Relaxed structures from a DFT study of the aqueous cleavage of the Si-Si bond of SiH2(SiH3)-SiH3 (a cluster model of silicon) by OH⁻; 1 further explicit water

They can include metastable forms and fragments. Learned potentials proposed many of the starting structures.

The reactants' complex (11 H, 2 O and 3 Si atoms, charge -1, singlet), relaxed in B3LYP-D4 in a continuum of water:
16
pbc="F F F"
Si -0.705 -0.052 1.848
Si -1.116 0.748 -0.319
Si -1.347 -1.047 -1.814
O 2.573 -0.581 -0.654
O 2.654 1.4 0.932
H -0.385 1.055 2.787
H -1.92 -0.75 2.349
H 0.42 -1.021 1.848
H -0.018 1.648 -0.761
H -2.379 1.538 -0.314
H -2.58 -1.813 -1.486
H -1.451 -0.572 -3.219
H -0.184 -1.966 -1.71
H 1.869 -1.191 -0.391
H 2.587 0.581 0.282
H 1.982 2.022 0.621

The products' complex (11 H, 2 O and 3 Si atoms, charge -1, singlet), relaxed in B3LYP-D4 in a continuum of water:
16
pbc="F F F"
Si 0.346 0.02 2.152
Si 1.572 0.99 0.374
Si -0.531 -1.735 -1.881
O -1.9 1.918 -0.207
O 0.65 1.743 -0.698
H 1.23 -0.755 3.074
H -0.718 -0.918 1.692
H -0.334 1.052 2.99
H 2.408 -0.119 -0.204
H 2.58 1.884 1.048
H -1.017 -2.996 -2.498
H 0.161 -0.924 -2.911
H -1.688 -0.98 -1.343
H 0.409 -2.058 -0.784
H -2.262 1.042 -0.403
H -0.906 1.834 -0.402

An intermediate (11 H, 2 O and 3 Si atoms, charge -1, singlet), relaxed in B3LYP-D4 in a continuum of water:
16
pbc="F F F"
Si 2.242 1.103 0.797
Si -0.251 0.671 0.384
Si 0.399 -0.504 -1.539
O -2.049 0.396 0.267
O -2.606 -2.242 0.264
H 2.47 1.845 2.096
H 3.191 -0.064 0.951
H 2.987 1.978 -0.185
H -0.26 -0.032 1.704
H -0.379 2.161 0.287
H 1.212 -1.698 -1.157
H -0.685 -1.019 -2.434
H 1.28 0.337 -2.403
H -2.456 0.82 -0.504
H -2.673 -2.489 1.198
H -2.423 -1.263 0.275

An intermediate (11 H, 2 O and 3 Si atoms, charge -1, singlet), relaxed in B3LYP-D4 in a continuum of water:
16
pbc="F F F"
Si 1.529 -1.108 1.139
Si 1.6 0.714 -0.347
Si -2.118 0.172 1.251
O 0.089 1.142 -0.889
O -0.698 0.502 -3.455
H 0.929 -0.752 2.452
H 0.771 -2.249 0.562
H 2.925 -1.57 1.393
H 2.414 0.357 -1.539
H 2.271 1.866 0.319
H -1.968 0.668 2.685
H -3.612 0.443 1.097
H -2.212 -1.317 1.562
H -0.675 0.874 -0.242
H -0.822 -0.458 -3.456
H -0.422 0.715 -2.533
